DFT results

We ran r2SCAN on MgZrPt2Sb2 (I-42d, #122) and found that its rms thermal displacement of Sb atoms parallel to c at 298 K is 0.069 Å and its square root of the mean-square displacement (MSD) of Sb along an axis normal to c at 298 K is 0.069 Å. When MnSbO4 (Cmmm, #65) is calculated with r2SCAN+U, the rms displacement of O along the a axis at 298 K is 0.078 Å, the square root of the b-axis mean-square displacement of O at 298 K is 0.086 Å and the rms thermal displacement of O atoms parallel to c at 298 K is 0.063 Å. We ran r2SCAN on CuFe2InSe4 (I-42m, #121) and found that its rms thermal displacement of Cu atoms parallel to c at 298 K is 0.131 Å, its square root of the mean-square displacement (MSD) of Cu along an axis normal to c at 298 K is 0.134 Å, its rms thermal displacement of Fe atoms parallel to c at 298 K is 0.110 Å, its square root of the mean-square displacement (MSD) of Fe along an axis normal to c at 298 K is 0.122 Å, its rms thermal displacement of In atoms parallel to c at 298 K is 0.116 Å and its square root of the mean-square displacement (MSD) of In along an axis normal to c at 298 K is 0.115 Å. When hexagonal perovskite Ba3TmRu2O9 is calculated with r2SCAN, the rms thermal displacement of O atoms parallel to c at 298 K is 0.091 Å and the square root of the mean-square displacement (MSD) of O along an axis normal to c at 298 K is 0.093 Å. We ran r2SCAN on metavariscite-type InPO4·2H2O and found that its rms displacement of P along the a axis at 298 K is 0.079 Å, its square root of the b-axis mean-square displacement of P at 298 K is 0.077 Å, its rms thermal displacement of P atoms parallel to c at 298 K is 0.083 Å, its rms displacement of O along the a axis at 298 K is 0.109 Å, its square root of the b-axis mean-square displacement of O at 298 K is 0.109 Å and its rms thermal displacement of O atoms parallel to c at 298 K is 0.124 Å. When ErFeO3 orthoferrite is calculated with r2SCAN+U, the rms displacement of Er along the a axis at 298 K is 0.060 Å, the square root of the b-axis mean-square displacement of Er at 298 K is 0.073 Å, the rms thermal displacement of Er atoms parallel to c at 298 K is 0.068 Å, the rms displacement of Fe along the a axis at 298 K is 0.062 Å, the square root of the b-axis mean-square displacement of Fe at 298 K is 0.061 Å and the rms thermal displacement of Fe atoms parallel to c at 298 K is 0.063 Å. When RbBaPS4 (Pnma, #62) is calculated with r2SCAN+rVV10, the rms displacement of P along the a axis at 298 K is 0.125 Å, the square root of the b-axis mean-square displacement of P at 298 K is 0.106 Å, the rms thermal displacement of P atoms parallel to c at 298 K is 0.112 Å, the rms displacement of S along the a axis at 298 K is 0.149 Å, the square root of the b-axis mean-square displacement of S at 298 K is 0.139 Å and the rms thermal displacement of S atoms parallel to c at 298 K is 0.134 Å. We ran r2SCAN on Mn2SnS4 (Cmmm, #65) and found that its rms displacement of Mn along the a axis at 298 K is 0.116 Å, its square root of the b-axis mean-square displacement of Mn at 298 K is 0.113 Å, its rms thermal displacement of Mn atoms parallel to c at 298 K is 0.102 Å, its rms displacement of Sn along the a axis at 298 K is 0.098 Å, its square root of the b-axis mean-square displacement of Sn at 298 K is 0.084 Å and its rms thermal displacement of Sn atoms parallel to c at 298 K is 0.076 Å.